DFT results

Crystal, System, Functional, Result
gaseous SbO2Cl⁺, "doublet, cation of: chlorodioxoantimony", ωB97X-D3(BJ), shortest Sb-O distance (center to ligand) 1.764 Å; longest Sb-O distance (center to ligand) 1.917 Å; Sb-Cl distance 2.208 Å; smallest Cl-Sb-O angle 102 degrees; largest Cl-Sb-O angle 132 degrees; O-Sb-O angle 126 degrees
gaseous Sb(OSiMe3)3, -, PBE0-D3(BJ), shortest Sb-O distance (centre to ligand) 1.930 Å; longest Sb-O distance (centre to ligand) 1.942 Å; intrinsic atomic orbital charge on the central Sb 1.49 e; Bader charge on the central Sb 1.97 e